r2SCAN+SOC predicts that trigonal In5GaP5As (P3m1, no. 156) (biaxially strained by -2% in the (11-20) plane) has an energy relative to the unstrained cell of 8.855 meV/atom and a mean in-plane stress, positive in tension of -2.832 GPa.

DFT-PBEsol predicts that tetragonal HfRh4Zn2Si (P4/mmm, no. 123) has a density of states within about 0.2 eV of the Fermi level of 0.215 states/eV per atom, a shear modulus (Hill average) of 86.48 GPa, a Young's modulus (Hill average) of 229.3 GPa, an elastic constant C11 of 331.0 GPa, an elastic constant C12 of 140.1 GPa and an elastic constant C13 of 188.6 GPa.

PET-OMat-S (machine-learned potential) predicts that SnCd2Te3 (Ama2) has a volume of 30.1 Å³ per atom.

hybrid DFT (HSE06) gives cubic FeGaPb (F-43m, no. 216) (remark: not the ground state) a formation energy of 0.34 eV per atom.

PBEsol+DMFT predicts that tetragonal FeSnSi (I4/mmm, no. 139) has a largest lasting moment of a d shell in the paramagnet of 0.514 μB, a largest instantaneous moment of a d shell of 1.722 μB and a mass enhancement of the quasiparticles of 1.696.

DFT (LDA) gives tetragonal MnFeTe2 (P-4m2, no. 115) a volume of 20.3 Å³ per atom.

mBEEF gives monoclinic Nb2MoO8 (Cm, no. 8) a volume of 14.1 Å³ per atom.

PET-MAD-S 1.6 (machine-learned potential) gives trigonal Al3As2Sb (P3m1, no. 156) (biaxially strained by +2% in the (0001) plane) a volume of 25.8 Å³ per atom.

DFT-PBEsol gives rhombohedral Ca2RhPt3 (R-3m, no. 166) ([1-100], [0001] shear strain component = +2.25%) (remark: without LO-TO splitting) a highest zone-center phonon of 246 cm⁻¹.

r2SCAN+rVV10 gives tetragonal NbMo3 (P4/mmm, no. 123) a density of states within about 0.2 eV of the Fermi level of 0.467 states/eV per atom and a mean Fermi velocity of 7.681 10⁵ m/s.

HSE12 predicts that Nb3Sn (Pm-3n) (on the lattice of Mo3Sn) has a density of states within about 0.2 eV of the Fermi level of 1.041 states/eV per atom.

DFT (r2SCAN) predicts that tetragonal Zr4CoPd (P4/mmm, no. 123) has a formation energy of -0.35 eV per atom.

BLYP predicts that Sc2In3Ga3N8 (P3m1) has a hole mass (harmonic mean over directions) of 0.439 m_e.

DFT (r2SCAN) gives CuAu3In8 (Pm-3m) (remark: doubtful) an energy of mixing from AuIn2 and CuIn2 in the Fm-3m structure of -4.469 meV/atom.

rSCAN predicts that cubic CdSiF6 (Fm-3m, no. 225) (at 16 gigapascals) has a calculated smallest direct gap of 7.178 eV.

DFT-PBEsol gives cubic NbRhCu4 (F-43m, no. 216) a formation energy of -0.13 eV per atom.